Simulation summary

| Formula | Space group | System | Theory | Remark | Result |
|---|---|---|---|---|---|
| slab of Si0.5Ge0.5(100)-(2×1) with each dimer atom capped by a single H and HCl subsequently added at an areal density of 1.6 nm⁻² | - | recoil ejection of SiH2 from the surface, kick along the outward normal to the group SiH2 as a whole, which has 1 Si-Si and 1 Si-Ge bonds to the surface and whose Si lies 1.87 Å below the highest atom, 1.22 nm² cell at 0 K, one trajectory after a recoil of 5.673 eV | r²SCAN molecular dynamics | - | increase in potential energy at t = 8.95 fs 0.86 eV; increase in potential energy at t = 19.46 fs 2.47 eV; increase in potential energy at t = 33.43 fs 3.87 eV; increase in potential energy at t = 52.35 fs 4.66 eV; increase in potential energy at t = 85.35 fs 4.91 eV; increase in potential energy at t = 131.55 fs 4.97 eV |
| beta-Si3N4 | P63/m | vacancy of Si, net spin 0 μB at charge -2 and 1 μB at charge -3 | HISS | a lower electronic state was found; such values missed their lab check | vertical optical transition energy for electron ionization at q = -3 6.01 eV; vertical emission energy for radiative hole capture at charge state -3 0.61 eV |
| rutile MgF2 | P42/mnm | W on Mg's site | HSE06 | - | nearest-neighbour distance d_NN of W (neighbour: F), charge +1 2.04 angstrom; Δr(W) from the lattice site, q = +1 0.00 angstrom; nearest-neighbour distance d_NN of W (neighbour: F), charge 0 2.08 angstrom; Δr(W) from the lattice site, q = 0 0.01 angstrom; nearest-neighbour distance d_NN of W (neighbour: F), charge -2 2.03 angstrom; Δr(W) from the lattice site, q = -2 0.83 angstrom |
| wurtzite AlN alloyed with Lu at 8.33% of the cation sites | - | (0001) epitaxial film, -2% biaxial strain, alloy modeled by one Al44Lu4N48 SQS, polarization reversal of 48 formula units along the lowest path found without constraints | LDA | not checked against measurements | polarization reversal barrier 86.6 meV per formula unit |
| bixbyite In2O3 | Ia-3 | Y on In's site, C2-symmetric In site, neutral, 1e20 defects/cm³ | HSE06 (partly with r²SCAN force constants) + T-matrix and Boltzmann transport | the same calculation in r2SCAN missed its lab check | relative decrease in lattice thermal conductivity κ_L at 300 K 1.1 %; defect-induced thermal resistivity at 300 K 0.89 m K/kW |
| amorphous form of InGaZnO4 | - | Ga atom (neighbours O at 1.90, 1.91, 1.91 and 2.01 Å; H at 1.73 Å; nearest metal Zn at 3.05 Å; 1.73 Å from the defect) at an O vacancy holding one H (charge +1; as H on metal; the missing O was bonded to 3 In and 1 Ga; nearest metals Ga at 1.9 Å, In at 2.2 Å, In at 2.4 Å, In at 2.6 Å and Ga at 3.6 Å) | HSE06 on r²SCAN geometries | such values missed their lab check; a learned potential made the glass | ⁷¹Ga quadrupole coupling constant (C_Q) 20.5 MHz; EFG asymmetry parameter η 0.21 |
| Si on Se's site in free-standing monolayer InSe | - | - | rev-vdW-DF2 | not checked against measurements | formation energy when neutral (from diamond-structure Si and solid Se) 2.90 eV |
| CH2CHCHC adsorbed on the Rh(211) surface | - | - | optB88-vdW//rev-vdW-DF2 | the same calculation in rev-vdW-DF2 missed its lab check | ΔE_f [CH4(g)/H2(g) reference] 2.78 eV |
| gas-phase DI process e⁻ + SnH3(OH) → 2e⁻ + SnH3⁺ + OH | - | - | r²SCAN-D4//ωB97X-D3(BJ) | not checked against measurements | thermochemical threshold at 0 K 11.44 eV |
| the reaction Co(tmeda)Cl2* + Al(N(CH3)2)2* → Co(tmeda)Cl* + Al(N(CH3)2)2Cl* on Al/Co-terminated CoAl(110) | - | tmeda: tetramethylethylenediamine | r²SCAN+rVV10//rev-vdW-DF2 | the same calculation in rev-vdW-DF2 missed its lab check; the energy of spin polarization is rev-vdW-DF2's; close to its periodic image, so may depend on the cell's size; may be too high, as its change with spin is borrowed; only an estimate, as no saddle converged; the slab's lower magnetic state isn't used | activation energy E_a (reference: reactants adsorbed separately) 0.41 eV |
| gas-phase ion-pair formation e⁻ + SiF2(NMe2) → SiF2⁻ + NMe2⁺ + e⁻ | - | - | ωB97M-V//ωB97X-D3(BJ) | not checked against measurements; a ground state's spin is unsure; the ion is taken intact, though it has a lower isomer | thermochemical threshold at 0 K 10.48 eV |
| cubic Fe | Im-3m, #229 | Si solute substituting for Fe at the edge dislocation with Burgers vector 1/2⟨111⟩, dislocation with b = 1/2⟨111⟩ lying along ⟨112⟩ in the (110) slip plane, defect–image distance 7.0 Å along the line | RPBE | the same calculation in r2SCAN missed its lab check; functionals differ widely in iron; may be wrong, to judge by measurements | segregation energy to the dislocation, sign chosen so that positive means attraction 0.40 eV |